First-principles data

LaYSc2Sb2 (Imma, no. 74)
functional: WC
remark: doubtful: it includes the strain energy of another functional's geometry
energy of mixing from YScSb and LaScSb in the P4/nmm structure: 16.34 meV/atom